First-principles data

When AlSiTe (R-3m, No. 166) is calculated with r2SCAN+rVV10, the bulk modulus is 34 GPa.

When Al2Ga8Mg (P-1, No. 2) is calculated with DFT-r2SCAN, the bulk modulus is 57 GPa.

When Ba2Y2Bi2S (I4/mmm) is calculated with r2SCAN+rVV10, the bulk modulus is 45 GPa.

When PtIrNbTa (Pmmm, No. 47) is calculated with DFT-r2SCAN, the bulk modulus is 273 GPa.

We ran DFT-r2SCAN on C15 Rh2La and found that its bulk modulus is 146 GPa.

When K2GeAs2 (Ibam, No. 72) is calculated with r2SCAN+rVV10, the bulk modulus is 24 GPa.

We ran r2SCAN+rVV10 on C14H12CdN8S2 (C2/c, No. 15) and found that its bulk modulus is 16 GPa.

When La8PSe4S3 (R-3m, No. 166) is calculated with r2SCAN+rVV10, the bulk modulus is 79 GPa.

We ran DFT-r2SCAN on Al8Co2Yb (Pbam, No. 55) and found that its bulk modulus is 109 GPa.

We ran r2SCAN+U on NaNi(SO4)F·2H2O (P21/m, No. 11) and found that its bulk modulus is 50 GPa.

We ran DFT-r2SCAN on RhIn7GeO8 (F-43m, No. 216) and found that its bulk modulus is 129 GPa.

When Mg2Ag3F7 (I4/mmm, No. 139) is calculated with DFT-r2SCAN, the bulk modulus is 85 GPa.

When ScCu2Se3 (C2/m, No. 12) is calculated with DFT-r2SCAN, the bulk modulus is 47 GPa.

When GaZr2 (P-62m, No. 189) is calculated with DFT-r2SCAN, the bulk modulus is 111 GPa.

We ran DFT-r2SCAN on SnCu3Cs2F12 (R-3m, No. 166) and found that its bulk modulus is 39 GPa.

We ran DFT-r2SCAN on PtVTi2N (P4/mmm, No. 123) and found that its bulk modulus is 218 GPa.